formula, space group, case, method, result
HfTi3P2, I4mm, -, PBEsol, electrical resistivity at 300 K 21 μΩ·cm
Cu3La6Ni, No. 38, "+1% uniaxial deformation along [010], cell otherwise fixed", PBEsol, "strain energy E_s 0.637 meV/atom; uniaxial stress (+ tensile, − compressive) 0.747 GPa"